## Au4Ti3(100) surface in I4/mmm, no. 139, 6.7 Å film
DFT-r2SCAN results
remark: doubtful
net moment: 0.30 μB/atom

## MnP-type tungsten phosphide(110) surface in Pnma, no. 62, 4.2 Å film
DFT-r2SCAN results
mean distance to the nearest neighbour: 2.404 Å
distance between the film's outermost nuclei: 4.128 Å
shortest distance between two atoms: 2.365 Å

## fergusonite yttrium niobate in C2/c, no. 15, Bi on the Nb site, 1 in 4
rSCAN results
remark: doubtful: it includes the strain energy of another functional's geometry
substitution energy: 7.05 eV

## Co2PtNi2, (10-11) film, about 9 Å thick (on the ordered crystal's own axes), with Pd for the outermost Co
DFT (LDA) results
net moment: 0.86 μB/atom

## InAu in P2_1/m, no. 11
SCAN+rVV10 results
density of states within about 0.4 eV of the Fermi level: 0.283 states/eV per atom

## AlB2-type gadolinium diboride(11-20) surface, 4.9 Å film
DFT-PBEsol results
density of states within about 0.2 eV of the Fermi level: 0.686 states/eV per atom
spin polarisation near the Fermi level: -1.73 %
largest spin moment on one atom: 6.988 μB

## Al8MoW2 in C2/m, no. 12, Cd on the Al site (next to 7 Al and 5 W), 1 in 24
DFT-HSE06 results
density of states within about 0.4 eV of the Fermi level: 0.173 states/eV per atom

## ScTiIr in Pnma, (001) surface, 7.7 Å film
HSE12s results
remark: doubtful: it includes the strain energy of another functional's geometry
surface energy: 1.83 J/m2

## FrLuSe2, (11-20) film, about 8 Å thick (on the ordered crystal's own axes), with Rb for the outermost Fr
BEEF-vdW results
electron affinity: 2.74 eV

## TiZrHf2N4(11-20) surface in P3m1, no. 156, 6.2 Å film
DFT-HSE06 results
remark: doubtful: it includes the strain energy of another functional's geometry
surface energy: 2.48 J/m2

## AgZr5 in P4/mmm, no. 123
HISS results
calculated band gap: 0.00 eV

## Ni8PtCo2 in C2/m, no. 12
SevenNet-l3i5 (machine-learned potential) results
volume: 11.3 Å³/atom